[PBEsol on HSE06 geometries] β-Ga2O3 in C2/m, lithium–chlorine defect pair (Li_Ga–Cl_O), charge +1, spin 1, on the Ga site with 4 O at a mean 1.84 Å and the O site with 3 Ga at a mean 1.91 Å, about Cs symmetry: net spin on all the Cl atoms = 0.03 electrons, net spin on all the Ga atoms = -0.03 electrons, net spin on all the Li atoms = -0.01 electrons, net spin on all the O atoms = 2.00 electrons